According to PBEsol, Zn incorporated on the Fe sublattice (site 2 of 3) in monoclinic Fe₃Co (space group C2/m) (substituted fraction x = 1/24) has an average DOS within approximately ±0.4 eV of the Fermi level of 0.765 states/eV per atom, a spin polarization near EF of 4.02 %, a total spin magnetic moment of the cell of 68.35 Bohr magnetons and a largest on-site spin moment of 2.584 Bohr magnetons. At the PBEsol level, a (100) film of Zr2Ge (about 10 Å thick, with Sc for the outermost Zr) shows an avg. NN distance rNN of 2.758 angstrom, a thickness between the outermost atoms of 8.524 angstrom and a minimum distance d_min from a substitution site to any atom in the rest of the slab of 2.769 angstrom. At the WC level, cubic Cs₂NaScH₆ (space group Fm3̄m) shows an electron band mass of 0.84 m_e. At the HSE06 level, triclinic Ca₃Mg₇In₄ (space group P1̄) shows an average DOS within approximately ±0.4 eV of the Fermi level of 0.381 states/eV per atom. At the mBEEF level, a cubic Pd₂AgSb(110) slab (space group Fm3̄m) (film 11.4 angstroms in thickness) shows an average DOS within approximately ±0.2 eV of the Fermi level of 0.511 states/eV per atom. At the r2SCAN level, a monoclinic NiAuSn₄(001) slab (space group P2₁/c) (film 13.2 angstroms in thickness) shows an E_surf of 0.38 J m-2. At the DD-r2SCANH level, Nb incorporated on the Al sublattice (site 2 of 2) in monoclinic monocalcium aluminate (space group P2₁/m) (substituted fraction x = 1/8) shows a theoretical occupied-unoccupied gap of 3.979 eV and a total spin magnetic moment of the cell of 2 Bohr magnetons. At the HSE06 level, orthorhombic BaCuGa₂ (space group Cmcm) (remark: doubtful: it includes the strain energy of another functional's geometry) shows a ΔEf of -0.37 eV per atom. According to HISS, a neutral vacancy on the Sr sublattice in monoclinic Sr₂LaTaO₆ (space group P2₁/c) (supercell size: 40 atoms) has a theoretical occupied-unoccupied gap of 3.240 eV, a total spin magnetic moment of the cell of 0.000 Bohr magnetons and a largest on-site spin moment of 0.750 Bohr magnetons. At the r2SCANh level, tetragonal KCaP (space group P4/nmm) shows a theoretical E_gap of 2.61 eV. At the HSE06 level, the (010) surface of Cu2CdGeSe4 (space group Pmn21) (13.7 Å film) shows an EA of 4.49 eV. According to HSEsol, a tetragonal NiAg₂Al₄(100) slab (space group I4mm) (film 5.7 angstroms in thickness) (remark: doubtful: the cells may differ in a second way, such as a distortion that only some of them made, so their differences needn't come from the stated change) has an average DOS within approximately ±0.2 eV of the Fermi level of 0.307 states/eV per atom. At the PBEsol level, orthorhombic RbKAuBi (space group Ama2) shows a theoretical largest energy gap near the Fermi level of 0.913 eV and a theoretical occupied-unoccupied gap of 0.913 eV. At the PBEsol+SOC level, a tetragonal GdCr₂Si₂(100) slab (space group I4/mmm) (film 3.8 angstroms in thickness) shows a work function Φ of 4.11 eV. At the HSE06 level, Mg8SeTe7 (space group Pmm2) shows a ΔEf of -1.08 eV per atom. According to r2SCAN, MoFeRh14 (space group P4/mmm) (remark: doubtful) has an average DOS within approximately ±0.4 eV of the Fermi level of 1.105 states/eV per atom, a spin polarization near EF of 1.75 % and a largest on-site spin moment of 3.431 Bohr magnetons.